DFT results

Al2Cu intermetallic (space group P-3m1), (0001)-oriented surface, 18.7 Å film by DFT (LDA) → WF 4.39 eV
NbWSe3S (space group Cm), sheet, 2 layers by DFT (LDA) → WF 5.80 eV
platinum nickel silicide PtNiSi2 (space group Pmn2_1), (100)-oriented surface, 7.0 Å film by revPBE → WF 4.62 eV
TiAl4 intermetallic, (100)-oriented film, about 11 Å thick ({210} on the underlying cubic axes), with Ag for the outermost Al by DFT-r2SCAN → WF 4.43 eV